DFT results

According to PET-OMAD-S (machine-learned potential), AlGa$_{4}$In$_{3}$Sb$_{8}$ in Pm, No. 6 has a Θ$_{D}$ (elastic) of 212.2 K.

At the EAM (force field) level, FePt$_{5}$ in C2/m, No. 12 shows a bulk elastic modulus of 275 GPa.